Simulation summary

- RuRh2Pt [I4/mmm], (100) surface, 9.5 Å film: optB86b-vdW WF 5.4 eV
- (1 0 0) Al1 Mg2 Pd5 surface [Pbam], 10.8 Å slab: HSE06 WF 4.1 eV
- (1 1 0) Mo1 Pt1 Rh1 surface [I4mm], 7.7 Å slab: PBEsol WF 5.0 eV
- (1 0 1) Nb2 Pt1 surface [I4/mcm], 10.0 Å slab: HISS WF 4.4 eV